crystal, symmetry, case, theory, work function φ [eV]
rhombohedral BiSb2Te4, R-3m, "2D form, 2-layer stack", rVV10, 4.49